r²SCAN+SOC predicts that Sr2Ag2Ga (C2/c) has a density of electronic states g(E) within roughly 0.2 eV on either side of the Fermi level of 0.580 states/eV per atom. GGA-PBEsol gives trigonal Ti3Pd4In2 (P-3m1) a density of electronic states g(E) within roughly 0.2 eV on either side of the Fermi level of 0.821 states/eV per atom, a spin polarisation near the Fermi level of 7.18 %, a G_VRH of 25.88 GPa, a Hill-averaged Young's modulus of 73.51 GPa, an elastic tensor component C11 of 240.2 GPa and an elastic tensor component C12 of 128.1 GPa. HSE predicts that the (001) surface of WPt8 (I4/mmm) (5.8 Å film) has a density of electronic states g(E) within roughly 0.2 eV on either side of the Fermi level of 0.583 states/eV per atom. GGA-PBEsol predicts that the (100) surface of SrTaIr (P4/nmm) (6.8 Å film) has a density of electronic states g(E) within roughly 0.2 eV on either side of the Fermi level of 1.386 states/eV per atom. optB86b-vdW gives the (0001) surface of Mg3YZn3 (P63/m) (11.4 Å film) a density of electronic states g(E) within roughly 0.2 eV on either side of the Fermi level of 0.620 states/eV per atom. r²SCAN+SOC gives the (110) surface of Cs2BiF6 (Fm-3m) (9.9 Å film) a density of electronic states g(E) within roughly 0.2 eV on either side of the Fermi level of 0.454 states/eV per atom. vdW-DF3-opt1 gives the orthorhombic TaW2Mo(010) surface (Immm) (film 8.9 angstroms in thickness) a density of electronic states g(E) within roughly 0.2 eV on either side of the Fermi level of 0.681 states/eV per atom. HISS predicts that the monoclinic Zr2CoGe(010) surface (P21/m) (film 11.2 angstroms in thickness) has a density of electronic states g(E) within roughly 0.2 eV on either side of the Fermi level of 0.549 states/eV per atom.